First-principles data

Task: estimate the LAK on r2SCAN geometries result for an O atom (bonded to 2 In, 1 Ga and 1 Zn; 2.86 Å from the defect) at an O vacancy holding one H (charge +1; as H on metal; the missing O was bonded to 1 In, 1 Ga and 1 Zn; nearest metals Zn at 1.9 Å, In at 2.1 Å, Ga at 2.7 Å, Zn at 3.4 Å and Zn at 3.4 Å) in amorphous InGaZnO$_4$ with a low mass density of 5.53 g cm⁻³ (remark: such values missed their lab check; a learned potential made the glass; includes a lasting rearrangement of the glass).
Answer: ¹⁷O quadrupolar coupling constant C_Q -2.35 MHz